Calculated properties

PBEsol+DMFT run on ordered CoAl₀.₇₅Ga₀.₂₅Ge (#107) finished: maximum long-time d-shell magnetic moment in the paramagnetic phase = 0.277 μB, largest instantaneous d-shell moment m_inst = 1.355 μB, quasiparticle mass renormalization = 1.471
PBEsol+DMFT run on Mg-Ru-Ir-Al compound MgRuIrAl (#216) finished: maximum long-time d-shell magnetic moment in the paramagnetic phase = 0.192 μB, largest instantaneous d-shell moment m_inst = 1.390 μB, quasiparticle mass renormalization = 1.169
PBEsol+DMFT run on Rh-Pb compound RhPb₂ (#225) finished: maximum long-time d-shell magnetic moment in the paramagnetic phase = 0.028 μB, largest instantaneous d-shell moment m_inst = 1.130 μB, quasiparticle mass renormalization = 1.062
PBEsol+DMFT run on Nb₂CdC (niobium cadmium carbide) (#194) finished: maximum long-time d-shell magnetic moment in the paramagnetic phase = 0.000 μB, largest instantaneous d-shell moment m_inst = 1.713 μB, quasiparticle mass renormalization = 1.087
PBEsol+DMFT run on MnIn (P6/mmm), -1% uniaxial strain along [11-20] finished: maximum long-time d-shell magnetic moment in the paramagnetic phase = 3.420 μB, largest instantaneous d-shell moment m_inst = 3.589 μB
PBEsol+DMFT run on TiGaSb (titanium gallium antimonide) (#129) finished: maximum long-time d-shell magnetic moment in the paramagnetic phase = 0.251 μB, largest instantaneous d-shell moment m_inst = 1.664 μB, quasiparticle mass renormalization = 1.199
PBEsol+DMFT run on TiAl2 (Cmmm) finished: maximum long-time d-shell magnetic moment in the paramagnetic phase = 0.122 μB, largest instantaneous d-shell moment m_inst = 1.651 μB, quasiparticle mass renormalization = 1.154
PBEsol+DMFT run on ZrNi₂As₂ (zirconium nickel arsenide) (#164) finished: maximum long-time d-shell magnetic moment in the paramagnetic phase = 0.074 μB, largest instantaneous d-shell moment m_inst = 0.996 μB, quasiparticle mass renormalization = 1.245
PBEsol+DMFT run on FeGa₂Te₄ (iron gallium telluride) (#111), uniaxial [001] strain of -2.4% (remark: not the ground state) finished: maximum long-time d-shell magnetic moment in the paramagnetic phase = 3.021 μB, largest instantaneous d-shell moment m_inst = 3.109 μB
PBEsol+DMFT run on TiSi3O8 (P-4) finished: maximum long-time d-shell magnetic moment in the paramagnetic phase = 0.000 μB, largest instantaneous d-shell moment m_inst = 1.203 μB
PBEsol+DMFT run on Y-Pt-Ni-Al compound Y₂Pt₃NiAl₂ (#156) finished: maximum long-time d-shell magnetic moment in the paramagnetic phase = 0.033 μB, largest instantaneous d-shell moment m_inst = 0.979 μB, quasiparticle mass renormalization = 1.057
PBEsol+DMFT run on NbAuB (niobium gold boride) (#189), with the lattice vectors of NbNiB finished: maximum long-time d-shell magnetic moment in the paramagnetic phase = 0.083 μB, largest instantaneous d-shell moment m_inst = 1.707 μB, quasiparticle mass renormalization = 1.080